Computed values

BH2OC(CF3)(CHC(CF3)(O))* on Ru(0001)
functional: detailed balance with unit sticking on optB88-vdW//rev-vdW-DF2
remark: the same calculation in rev-vdW-DF2 missed its lab check on binding energies
base-10 logarithm of the desorption rate constant in s⁻¹ at 200 °C: -14.0
base-10 logarithm of the desorption rate constant in s⁻¹ at 300 °C: -8.2
base-10 logarithm of the desorption rate constant in s⁻¹ at 400 °C: -4.1

Ir(CO)2(acac) adsorbed on the (211) facet of Ir, acac: acetylacetonate
functional: detailed balance with unit sticking on r2SCAN+rVV10//rev-vdW-DF2
remark: the same calculation in rev-vdW-DF2 missed its lab check on binding energies
base-10 logarithm of the desorption rate constant in s⁻¹ at 200 °C: -36.0
base-10 logarithm of the desorption rate constant in s⁻¹ at 300 °C: -26.6
base-10 logarithm of the desorption rate constant in s⁻¹ at 400 °C: -20.0

SiH3F adsorbed on Si-terminated IrSi(011) (axes b < a < c)
functional: detailed balance with unit sticking on r2SCAN+rVV10//rev-vdW-DF2
remark: the same calculation in rev-vdW-DF2 missed its lab check on binding energies; some starts fell apart, so it may be short-lived
base-10 logarithm of the desorption rate constant in s⁻¹ at 200 °C: 11.4
base-10 logarithm of the desorption rate constant in s⁻¹ at 300 °C: 11.9
base-10 logarithm of the desorption rate constant in s⁻¹ at 400 °C: 12.2

atomic Cl adsorbed on Ru/Si-terminated CsCl-type RuSi(110)
functional: detailed balance with unit sticking on rev-vdW-DF2
remark: this method missed its lab check on binding energies
base-10 logarithm of the desorption rate constant in s⁻¹ at 200 °C: -18.1
base-10 logarithm of the desorption rate constant in s⁻¹ at 300 °C: -12.5
base-10 logarithm of the desorption rate constant in s⁻¹ at 400 °C: -8.6

SiBr3CH3 adsorbed on Si-terminated hexagonal MoSi2(10-11)
functional: detailed balance with unit sticking on rev-vdW-DF2
remark: this method missed its lab check on binding energies
base-10 logarithm of the desorption rate constant in s⁻¹ at 200 °C: 11.6
base-10 logarithm of the desorption rate constant in s⁻¹ at 300 °C: 12.4
base-10 logarithm of the desorption rate constant in s⁻¹ at 400 °C: 13.0

Al/Ni-terminated NiAl(110) surface with adsorbed Al(CH3CH(CH2)CH3)2F
functional: detailed balance with unit sticking on optB88-vdW//rev-vdW-DF2
remark: the same calculation in rev-vdW-DF2 missed its lab check on binding energies
base-10 logarithm of the desorption rate constant in s⁻¹ at 200 °C: -0.9
base-10 logarithm of the desorption rate constant in s⁻¹ at 300 °C: 2.5
base-10 logarithm of the desorption rate constant in s⁻¹ at 400 °C: 4.8

HCOOH adsorbed on W(110)
functional: detailed balance with unit sticking on optB88-vdW//rev-vdW-DF2
remark: the same calculation in rev-vdW-DF2 missed its lab check on binding energies
base-10 logarithm of the desorption rate constant in s⁻¹ at 200 °C: -0.9
base-10 logarithm of the desorption rate constant in s⁻¹ at 300 °C: 2.4
base-10 logarithm of the desorption rate constant in s⁻¹ at 400 °C: 4.6

CH3CCH adsorbed on Mo(111)
functional: detailed balance with unit sticking on r2SCAN+rVV10//rev-vdW-DF2
remark: the same calculation in rev-vdW-DF2 missed its lab check on binding energies
base-10 logarithm of the desorption rate constant in s⁻¹ at 200 °C: -19.7
base-10 logarithm of the desorption rate constant in s⁻¹ at 300 °C: -13.2
base-10 logarithm of the desorption rate constant in s⁻¹ at 400 °C: -8.6

Al(CH3CH(CH2)CH3)2I surface species on the Al-terminated (110) facet of Al3Ta
functional: detailed balance with unit sticking on optB88-vdW//rev-vdW-DF2
remark: the same calculation in rev-vdW-DF2 missed its lab check on binding energies; some starts fell apart, so it may be short-lived
base-10 logarithm of the desorption rate constant in s⁻¹ at 200 °C: 1.4
base-10 logarithm of the desorption rate constant in s⁻¹ at 300 °C: 4.5
base-10 logarithm of the desorption rate constant in s⁻¹ at 400 °C: 6.6

CH3Cl adsorbed on Al-terminated RuAl(100)
functional: detailed balance with unit sticking on rev-vdW-DF2
remark: this method missed its lab check on binding energies
base-10 logarithm of the desorption rate constant in s⁻¹ at 200 °C: 11.1
base-10 logarithm of the desorption rate constant in s⁻¹ at 300 °C: 11.6
base-10 logarithm of the desorption rate constant in s⁻¹ at 400 °C: 11.9

SiH4 adsorbate on (021)-oriented C49 TiSi2 terminated by its Si plane (lattice constants a < c < b)
functional: detailed balance with unit sticking on rev-vdW-DF2
remark: this method missed its lab check on binding energies
base-10 logarithm of the desorption rate constant in s⁻¹ at 200 °C: 13.2
base-10 logarithm of the desorption rate constant in s⁻¹ at 300 °C: 13.4
base-10 logarithm of the desorption rate constant in s⁻¹ at 400 °C: 13.5

AlH2Br/Al3Sc(111) with mixed Al/Sc termination
functional: detailed balance with unit sticking on rev-vdW-DF2
remark: this method missed its lab check on binding energies; some starts fell apart, so it may be short-lived
base-10 logarithm of the desorption rate constant in s⁻¹ at 200 °C: -1.3
base-10 logarithm of the desorption rate constant in s⁻¹ at 300 °C: 1.7
base-10 logarithm of the desorption rate constant in s⁻¹ at 400 °C: 3.9

CH2CNH surface species on a CoSi2(111) slab with silicon termination
functional: detailed balance with unit sticking on RPBE//rev-vdW-DF2
remark: the same calculation in rev-vdW-DF2 missed its lab check on binding energies
base-10 logarithm of the desorption rate constant in s⁻¹ at 200 °C: 5.1
base-10 logarithm of the desorption rate constant in s⁻¹ at 300 °C: 7.4
base-10 logarithm of the desorption rate constant in s⁻¹ at 400 °C: 9.1

adsorbed AlF2I on the Al-terminated γ-TiAl(110) surface
functional: detailed balance with unit sticking on RPBE//rev-vdW-DF2
remark: the same calculation in rev-vdW-DF2 missed its lab check on binding energies
base-10 logarithm of the desorption rate constant in s⁻¹ at 200 °C: 1.4
base-10 logarithm of the desorption rate constant in s⁻¹ at 300 °C: 4.2
base-10 logarithm of the desorption rate constant in s⁻¹ at 400 °C: 6.1

HCN adsorbed on N/Ti-terminated TiN(100)
functional: detailed balance with unit sticking on r2SCAN+rVV10//rev-vdW-DF2
remark: the same calculation in rev-vdW-DF2 missed its lab check on binding energies
base-10 logarithm of the desorption rate constant in s⁻¹ at 200 °C: 7.3
base-10 logarithm of the desorption rate constant in s⁻¹ at 300 °C: 8.9
base-10 logarithm of the desorption rate constant in s⁻¹ at 400 °C: 10.0

Al(C2H5)3/RhAl(110) with mixed Al/Rh termination
functional: detailed balance with unit sticking on rev-vdW-DF2
remark: this method missed its lab check on binding energies
base-10 logarithm of the desorption rate constant in s⁻¹ at 200 °C: 1.0
base-10 logarithm of the desorption rate constant in s⁻¹ at 300 °C: 4.1
base-10 logarithm of the desorption rate constant in s⁻¹ at 400 °C: 6.3

Al(CH3)BrCl surface species on an Al3Ti(110) slab with aluminum termination
functional: detailed balance with unit sticking on optB88-vdW//rev-vdW-DF2
remark: the same calculation in rev-vdW-DF2 missed its lab check on binding energies
base-10 logarithm of the desorption rate constant in s⁻¹ at 200 °C: -1.2
base-10 logarithm of the desorption rate constant in s⁻¹ at 300 °C: 2.0
base-10 logarithm of the desorption rate constant in s⁻¹ at 400 °C: 4.2

AlH3 adsorbed on Rh(111)
functional: detailed balance with unit sticking on r2SCAN+rVV10//rev-vdW-DF2
remark: the same calculation in rev-vdW-DF2 missed its lab check on binding energies; the slab's lower magnetic state isn't used
base-10 logarithm of the desorption rate constant in s⁻¹ at 200 °C: -28.4
base-10 logarithm of the desorption rate constant in s⁻¹ at 300 °C: -20.7
base-10 logarithm of the desorption rate constant in s⁻¹ at 400 °C: -15.3

NO surface species on a TaSi2(10-12) slab with silicon termination
functional: detailed balance with unit sticking on optB88-vdW//rev-vdW-DF2
remark: the same calculation in rev-vdW-DF2 missed its lab check on binding energies; the surface itself rearranges
base-10 logarithm of the desorption rate constant in s⁻¹ at 200 °C: -14.3
base-10 logarithm of the desorption rate constant in s⁻¹ at 300 °C: -8.9
base-10 logarithm of the desorption rate constant in s⁻¹ at 400 °C: -5.1

CH3C(O)CHCCH2/IrAl(110) with mixed Al/Ir termination
functional: detailed balance with unit sticking on RPBE//rev-vdW-DF2
remark: the same calculation in rev-vdW-DF2 missed its lab check on binding energies
base-10 logarithm of the desorption rate constant in s⁻¹ at 200 °C: 3.6
base-10 logarithm of the desorption rate constant in s⁻¹ at 300 °C: 6.3
base-10 logarithm of the desorption rate constant in s⁻¹ at 400 °C: 8.3

SiBrCl3 surface species on a Mo5Si3(110) slab with silicon termination
functional: detailed balance with unit sticking on rev-vdW-DF2
remark: this method missed its lab check on binding energies
base-10 logarithm of the desorption rate constant in s⁻¹ at 200 °C: 12.5
base-10 logarithm of the desorption rate constant in s⁻¹ at 300 °C: 13.1
base-10 logarithm of the desorption rate constant in s⁻¹ at 400 °C: 13.5

SiHCl3/HfSi(210) adsorption system (Si-terminated surface, crystal axes chosen so that b < c < a)
functional: detailed balance with unit sticking on rev-vdW-DF2
remark: this method missed its lab check on binding energies; some starts fell apart, so it may be short-lived
base-10 logarithm of the desorption rate constant in s⁻¹ at 200 °C: -1.2
base-10 logarithm of the desorption rate constant in s⁻¹ at 300 °C: 1.9
base-10 logarithm of the desorption rate constant in s⁻¹ at 400 °C: 4.0

cyclo[CH(SiH3)CHCHCHCH] adsorbed on Si-terminated PtSi(011) (axes b < a < c)
functional: detailed balance with unit sticking on r2SCAN+rVV10//rev-vdW-DF2
remark: the same calculation in rev-vdW-DF2 missed its lab check on binding energies
base-10 logarithm of the desorption rate constant in s⁻¹ at 200 °C: -6.2
base-10 logarithm of the desorption rate constant in s⁻¹ at 300 °C: -2.0
base-10 logarithm of the desorption rate constant in s⁻¹ at 400 °C: 1.0

adsorbed NH3 on Pt(111)
functional: detailed balance with unit sticking on RPBE//rev-vdW-DF2
remark: the same calculation in rev-vdW-DF2 missed its lab check on binding energies
base-10 logarithm of the desorption rate constant in s⁻¹ at 200 °C: 9.9
base-10 logarithm of the desorption rate constant in s⁻¹ at 300 °C: 10.8
base-10 logarithm of the desorption rate constant in s⁻¹ at 400 °C: 11.4

adsorbed CH3I on Ni(111)
functional: detailed balance with unit sticking on r2SCAN+rVV10//rev-vdW-DF2
remark: the same calculation in rev-vdW-DF2 missed its lab check on binding energies
base-10 logarithm of the desorption rate constant in s⁻¹ at 200 °C: 4.4
base-10 logarithm of the desorption rate constant in s⁻¹ at 300 °C: 6.2
base-10 logarithm of the desorption rate constant in s⁻¹ at 400 °C: 7.4

cyclo[CH2CH2CH2CHCH] adsorbate on the Ni-terminated δ-Ni2Si(100) facet (axes b < a < c)
functional: detailed balance with unit sticking on RPBE//rev-vdW-DF2
remark: the same calculation in rev-vdW-DF2 missed its lab check on binding energies
base-10 logarithm of the desorption rate constant in s⁻¹ at 200 °C: 12.4
base-10 logarithm of the desorption rate constant in s⁻¹ at 300 °C: 13.3
base-10 logarithm of the desorption rate constant in s⁻¹ at 400 °C: 13.8

CH4 adsorbed on Si-terminated ZrSi2(021) (axes c < a < b)
functional: detailed balance with unit sticking on rev-vdW-DF2
remark: this method missed its lab check on binding energies
base-10 logarithm of the desorption rate constant in s⁻¹ at 200 °C: 11.3
base-10 logarithm of the desorption rate constant in s⁻¹ at 300 °C: 11.3
base-10 logarithm of the desorption rate constant in s⁻¹ at 400 °C: 11.3

CH3CH2CH2CH3* on Al-terminated θ-CuAl2(001)
functional: detailed balance with unit sticking on rev-vdW-DF2
remark: this method missed its lab check on binding energies
base-10 logarithm of the desorption rate constant in s⁻¹ at 200 °C: 12.0
base-10 logarithm of the desorption rate constant in s⁻¹ at 300 °C: 12.5
base-10 logarithm of the desorption rate constant in s⁻¹ at 400 °C: 12.8

SiHCl3 adsorbed on Si-terminated tetragonal WSi2(112)
functional: detailed balance with unit sticking on r2SCAN+rVV10//rev-vdW-DF2
remark: the same calculation in rev-vdW-DF2 missed its lab check on binding energies
base-10 logarithm of the desorption rate constant in s⁻¹ at 200 °C: 12.1
base-10 logarithm of the desorption rate constant in s⁻¹ at 300 °C: 12.7
base-10 logarithm of the desorption rate constant in s⁻¹ at 400 °C: 13.1

N2 adsorbed on Si-terminated NiSi2(111)
functional: detailed balance with unit sticking on optB88-vdW//rev-vdW-DF2
remark: the same calculation in rev-vdW-DF2 missed its lab check on binding energies
base-10 logarithm of the desorption rate constant in s⁻¹ at 200 °C: 12.1
base-10 logarithm of the desorption rate constant in s⁻¹ at 300 °C: 12.1
base-10 logarithm of the desorption rate constant in s⁻¹ at 400 °C: 12.2

AlHCl2 adsorbed on Al/Co-terminated CoAl(110)
functional: detailed balance with unit sticking on optB88-vdW//rev-vdW-DF2
remark: the same calculation in rev-vdW-DF2 missed its lab check on binding energies
base-10 logarithm of the desorption rate constant in s⁻¹ at 200 °C: -11.2
base-10 logarithm of the desorption rate constant in s⁻¹ at 300 °C: -6.5
base-10 logarithm of the desorption rate constant in s⁻¹ at 400 °C: -3.1